Crystal, Symmetry, System, Functional, Result
Ga2S2Te, "Cc, no. 9", -3% strain applied along the [100] axis, DFT-LDA, total energy per atom referenced to zero strain 4.669 meV per atom; uniaxial stress (tension positive) -2.068 GPa
InAl2N3, P3m1, -1% uniaxial strain along [0001], GGA-PBEsol, total energy per atom referenced to zero strain 1.338 meV per atom; uniaxial stress (tension positive) -3.427 GPa
Li3Sc3Ag3Al2Ga, Imm2, "+1% biaxial strain in the (001) plane, other dimensions held", r2SCAN+D3(BJ)-ATM, total energy per atom referenced to zero strain 1.891 meV per atom; ⟨σ∥⟩ (tension positive) 1.794 GPa
BaBi2Al2O7, R32, -0.75% biaxial strain in the (0001) plane, AM05, total energy per atom referenced to zero strain 0.772 meV per atom; ⟨σ∥⟩ (tension positive) -0.920 GPa
Pb3SnS4, C2/m, +0.75% biaxial strain in the (001) plane, SevenNet-l3i5 (machine-learned potential), total energy per atom referenced to zero strain 0.816 meV per atom; ⟨σ∥⟩ (tension positive) 0.655 GPa
BaLaAu2Sn2, P-3m1, "+1.5% uniaxial strain along [0001], other dimensions held", SevenNet-0 (machine-learned potential), total energy per atom referenced to zero strain 0.841 meV per atom; uniaxial stress (tension positive) 0.604 GPa
Mg2Cd3S5, "Imm2, no. 44", "+2% equibiaxial strain in (100), other strain components zero", r2SCAN meta-GGA, total energy per atom referenced to zero strain 7.956 meV per atom; ⟨σ∥⟩ (tension positive) 2.523 GPa
NaLiAg2HfS4, "P-42m, no. 111", under biaxial strain of +2% in the (001) plane, GGA-PBEsol, total energy per atom referenced to zero strain 4.622 meV per atom; ⟨σ∥⟩ (tension positive) 1.499 GPa